1. ZrW2Mo (space group P2/m), at 5 GPa: GGA-PBE near-Fermi-level density of states (DOS, window half-width ≈ 0.2 eV) 0.757 states/eV per atom, mean carrier speed at the Fermi energy 5.089 10⁵ m/s
2. tungsten oxide (WO3) (space group P-421m, tetragonal), biaxially strained by +2.4% in the (001) plane: GGA-PBE average electron effective mass 0.48 m_0; vs experiment: unstrained WO3 (P21/c): electron mass = 0.9 m_e (298 K, approximate value)